1. AgAuIn2Se4 (I-4, tetragonal): PET-OMat-S (machine-learned potential) formation energy -0.4 eV per atom
2. ordered SnSe0.25Te0.75 (R-3m, rhombohedral): r2SCAN formation energy -0.3 eV per atom
3. Ta2WGe6 (C222, orthorhombic): HSE06 formation energy -0.1 eV per atom
4. Ta2Nb (I4/mmm, tetragonal): HSE06 formation energy 0.0 eV per atom